DFT results

alpha-quartz SiO2 (P3221), Sn on Si's site next to interstitial O, charge 0, C1 symmetry by PBEsol at r²SCAN's lattice → length of the defect's O-O bond 1.502 Å
α-Al2O3 (R-3c, #167), chlorine dopant on an oxygen site next to the oxygen self-interstitial (Cl_O–O_i), C1-symmetric defect with net charge +1 by PBEsol at r²SCAN's lattice (remark: the structure may be metastable in r2SCAN) → length of the defect's O-O bond 1.416 Å
(2×2)-O/Ru(0001) (0.25 ML, hcp hollow), O atom (in O2; bonded to O, and to Ru of the surface) of reacted O3 (split into O (on Ru) and O2 (on Ru)), θ = 0.99 nm⁻² by r²SCAN+rVV10 (remark: other products may be lower) → internuclear distance of the oxygen-oxygen bond 1.43 Å, distance from adsorbate O to the bonded surface Ru atom 1.97 Å, z − z(top heavy atom of the adsorbate-free surface) 0.7 Å
monoclinic GaInO4Zn (P2/m, #10), oxygen self-interstitial next to the oxygen self-interstitial (O_i–O_i), Ga and Zn arranged in rows, defect of C1 symmetry in the -2 charge state by PBEsol at r²SCAN's lattice (remark: the structure may be metastable in r2SCAN; may depend on the cell's size and k-points) → length of the defect's O-O bond 1.482 Å, d_avg(O–Ga) for the defect O nearest to Ga (2 Ga neighbors) 1.851 Å
m-HfO2, tin dopant on a hafnium site next to the oxygen self-interstitial (Sn_Hf–O_i), net charge 0, oxygen site of coordination number 3, defect symmetry C1 by RPBE at r²SCAN's lattice → length of the defect's O-O bond 1.498 Å